Task: estimate the SevenNet-l3i5 (machine-learned potential) result for intermetallic Mn₂Mo (No. 12).
Answer: atomic volume 13 Å³ per atom

Q: What does GGA-PBEsol give for intermetallic MnFe₅Ga₄ (No. 123) ([100]–[001] shear strain: +3.38%)?
A: The D(E) averaged from about 0.2 eV below to about 0.2 eV above E_F is 1.163 states/eV per atom, the spin polarization P close to the Fermi level is -21.45 %, the largest local spin magnetic moment μ_spin is 1.996 μB, the strain energy per atom is 5.835 meV/atom and the shear stress τ is 4.753 GPa.